1. InAg2PtSc4 (space group No. 166), (01-12) surface, outermost layer Ag, subsurface Sc: r2SCAN meta-GGA surface energy 1.20 J/m2
2. Ba3Sb4 (space group Fdd2), (100) surface, ending in 2 Sb over 3 Ba: r²SCAN+rVV10 surface energy 0.52 J/m2
3. V3Ba2O9 (space group No. 4), (001) surface, outermost layer O, subsurface BaO: r2SCAN meta-GGA surface energy 0.57 J/m2
4. Bi6SeO12 (space group R-3), (21-34) surface, ending in 2 O over 3 O: r2SCAN meta-GGA surface energy 0.31 J/m2
5. OsSr2H6 (space group No. 225), (110) surface, outermost layer 2 H, subsurface Sr2OsH2: r2SCAN meta-GGA surface energy 0.81 J/m2
6. IrAl4Ge (space group I41/amd), (001) surface, ending in half a plane of Al over IrGe: r2SCAN meta-GGA surface energy 1.77 J/m2
7. Mg (space group No. 139), (110) surface, outermost layer Mg, subsurface Mg: r2SCAN meta-GGA surface energy 0.62 J/m2 [measured: Mg (P63/mmc): mean surface energy 0.79 J/m²]
8. NiDyP (space group No. 194), (0001) surface, outermost layer half a plane of Dy, subsurface Ni: r2SCAN meta-GGA surface energy 1.94 J/m2
9. MoLa2O6 (space group No. 121), (102) surface, outermost layer O (out of LaO), subsurface La (out of LaO) and O: r2SCAN meta-GGA surface energy 0.62 J/m2
10. AlGaTe3 (space group No. 9), (010) surface, outermost layer AlTe2, subsurface Te: r²SCAN+rVV10 surface energy 0.47 J/m2
11. GaGeSb (space group No. 164), (0001) surface, outermost layer Ga, subsurface Sb: r²SCAN+rVV10 surface energy 1.02 J/m2
12. D019 Ir3W, (10-11) surface, outermost layer 2 Ir, subsurface WIr: r2SCAN meta-GGA surface energy 3.45 J/m2